Calculated properties

compound, space group, system, method, result
CaAgGa4(001) slab, C2/m, 15.5 Å film, DFT-HSE06, N(E) within ~0.2 eV of EF 0.338 states/eV per atom
RhPt3In(001) slab, Cmcm, 3.9 Å film, DFT-PBEsol, calculated band-gap energy 0.00 eV
cubic CsMnCl3, -, -, DD-PBE0, calculated largest Eg near the Fermi energy 6.124 eV; calculated energy of the lowest unoccupied state relative to the highest occupied state 6.124 eV; max. atomic spin moment ms 4.530 μB
L12-ordered CrPt3, -, "Sb_Cr center, 1 in 8", DFT-r2SCAN, N(E) within ~0.4 eV of EF 1.053 states/eV per atom; DOS spin polarization near EF 48.81 %; max. atomic spin moment ms 3.273 μB